Calculated properties

* Cl4InK2Rb (P2/m): DFT-PBEsol lowest zone-center optical phonon frequency (negative if imaginary) 34.75 cm^-1, direction-averaged optical dielectric constant 2.925, direction-averaged n(0) 1.710
* Ga3AlP2Sb2 (Cmm2), +3% uniaxial strain along [001]: DFT-PBEsol lowest zone-center optical phonon frequency (negative if imaginary) 60.41 cm^-1